DFT results

compound & symmetry & case & theory & remark & result \\
\hline
VW$_2$ & I4/mmm, No. 139 & +1.5% shear strain between [001] and [110] & r2SCAN & without LO-TO splitting & highest-frequency Γ mode without LO–TO splitting 313 1/cm \\
ScCu$_2$NiB & P4/mmm, No. 123 & - & SevenNet-0 (machine-learned potential) & - & cell volume per atom 12.8 Å³ per atom \\